Calculated properties

Substitutional Al on the Si site adjacent to a vacant C site (Al_Si–Va_C) in 3C-SiC (3C polytype, charge 0, spin 1/2, about Cs symmetry, nucleus: Si with 3 C at 1.87 to 1.90 Å, with the most spin) was studied in DD-PBE0 on HSE06 geometries (remark: the isotropic part lacks core polarization), where its isotropic hyperfine interaction with the ²⁹Si nucleus equals -319 MHz and its axial component b of the ²⁹Si hyperfine tensor (A∥ = a + 2b) equals -43.1 MHz. Within hybrid DFT (HSE06), substitutional La on the Zr site adjacent to substitutional Y on the Zr site (La_Zr–Y_Zr) in ZrHfO4 (Pc) (alloy with ordered site occupancies, energetically preferred defect structure taken separately for each charge) (remark: not checked against measurements) is found to have a relaxation volume in charge state 0 of 19.7 Å³, a slope of the defect formation energy versus biaxial strain in the (001) plane (tensile positive) for charge state 0 of -322 meV/% and a strain derivative of the defect formation energy under uniaxial tension along [100], charge state 0 of -13 meV/%. Within r2SCAN+rVV10, a surface O atom (bonded to Zn, and to Sn of the adsorbate; 0.7 Å above the adsorbate-free surface's top heavy atom) beside the adsorbed product of the step O-H* + Sn(tBu)(NMe2)3 → O-Sn(tBu)(NMe2)2* + HNMe2 on hydroxylated wurtzite ZnO(0001), with 5.6 bridging OH per nm² (coverage 0.92 per nm²) (remark: the slab has an unscreened polarization field; the product may have lower forms) is found to have a bond length d(O-Zn) of 1.92 Å and a bond length between surface O and adsorbate Sn of 1.98 Å. Substitutional N on the O site adjacent to a Na interstitial defect (N_O–Na_i) in quartz (SiO2) (P3_221) (charge +1, spin 1/2, about C1 symmetry, nucleus: Si with 3 O at 1.59 to 1.63 Å and 1 N at 1.72 Å, 1.72 Å from the atom with the most spin) was studied in hybrid DFT (HSE06) (remark: the isotropic part lacks core polarization), where its eigenvalue of A(²⁹Si) closest to zero equals 36.7 MHz, its intermediate-magnitude principal value of the ²⁹Si hyperfine tensor equals 37.1 MHz and its silicon-29 hyperfine interaction along the principal axis of strongest coupling equals 38.4 MHz. Zr solute in Ti2N (P4_2/mnm) (rich limits from the elemental reference phases or the onset of spontaneous vacancy formation, neglecting secondary compound phases) was studied in RPBE on r2SCAN geometries (remark: the same calculation in r2SCAN missed its lab check), where its equilibrium activation energy Q for diffusion via Ti vacancies in the Ti-rich limit, measured from its lowest-energy site equals 5.56 eV and its Q (V_Ti mechanism, equilibrium, N-rich, from the most stable site) equals 3.79 eV. An O atom (bonded to 2 Ga and 1 Zn; 3.57 Å from the defect) at interstitial H (charge -1; as a hydroxyl; nearest metals Ga at 2.3 Å, Ga at 2.6 Å, Ga at 2.7 Å, Zn at 3.0 Å and Ga at 3.2 Å) in a-Ga-Zn-O (cation ratio Ga:Zn = 5:1) was studied in DFT (r2SCAN) (remark: not checked against measurements; a learned potential made the glass; metals trap two of the electrons; includes a lasting rearrangement of the glass; without the cell's charged background, about 0.2 eV higher per unit of positive charge; with the core hole its sign may differ), where its O 1s binding energy shift in the initial-state approximation, relative to the O mean in the pristine film equals 0.15 eV and its initial-state contribution to the O 1s binding energy shift, referenced to the same atom with no defect present equals -0.17 eV. A Fe interstitial defect (Fe_i) in zinc-blende GaAs (charge +2, spin 2, about C3v symmetry, nucleus: Ga with 4 As at 2.44 to 2.51 Å, 5.12 Å from the atom with the most spin) was studied in PBEsol on HSE06 geometries (remark: the isotropic part lacks core polarization), where its Fermi contact term for ⁶⁹Ga equals -21.8 MHz and its dipolar hyperfine coupling T(⁶⁹Ga) (A∥ = A_iso + 2T) equals -0.11 MHz. The band of the Ge-B stretch of BH2 bonded to two Ge (the higher in wavenumber of 2 such; one mode per cell) at the reacting site after the step BH3(g) → BH2* + H* (at the two atoms of one dimer (bare Ge and bare Ge)) on clean Si(001)-2×1 (2.4 nm² cell) was studied in r2SCAN+rVV10 (remark: the product may have lower forms), where its mean length of the bonds involved in the stretch equals 1.980 Å, its Cartesian interatomic force constant along the bond equals 11.8 eV/Å² and its contribution of the assigned motion to the band equals 74 %. The reaction Ga(OCH3)2* + F* + Si(CH3)3(OCH3)(g) → Ga(OCH3)3* + SiF(CH3)3(g) at a top Ga atom (originally bonded to 3 N and 3 F) on GaN(0001) with 3 F per 4 outermost Ga atoms (A = 1.40 nm² per surface cell) was studied in RPBE//r2SCAN+rVV10 (remark: not checked against measurements; a state may be metastable; the polar slab has an unscreened field), where its ΔE_rxn for the ligand-uptake step equals -0.41 eV. Within harmonic transition-state theory on rev-vdW-DF2, the dissociation step *CCCHCHCHCO → *CHCHCHCC + *CO on the (100) facet of Ir (remark: this method missed its lab check on barriers) is found to have a log10 kf(200 °C) in s⁻¹ of 9.7, a log10 kf(300 °C) in s⁻¹ of 10.5, a log10 kf(400 °C) in s⁻¹ of 11.1 and a log10 of the backward rate constant in site⁻¹ s⁻¹ at 300 °C and unit coverages of 0.4. Si3Ge (P-4m2) doped with indium to 3.8×10²⁰ cm⁻³ (3.12% of the germanium sites) (ordered alloy, neutral dopants in a periodic supercell, undoped r2SCAN lattice parameters, without SOC) was studied in LAK on r2SCAN geometries (remark: not checked against measurements), where its VBM position above EF equals 0.170 eV and its εc − εF equals 0.983 eV. AlRu (Pm-3m) (under [210] uniaxial tensile stress) was studied in DFT (r2SCAN), where its lateral strain in the [001] direction at 1% elongation equals -0.4 %, its lateral strain in the [001] direction at 2.5% elongation equals -0.9 %, its lateral strain in the [001] direction at 5% elongation equals -1.6 %, its lateral strain in the [001] direction at 7.5% elongation equals -2.3 %, its lateral strain in the [001] direction at 10% elongation equals -2.8 % and its lateral strain in the [001] direction at 12.5% elongation equals -3.3 %.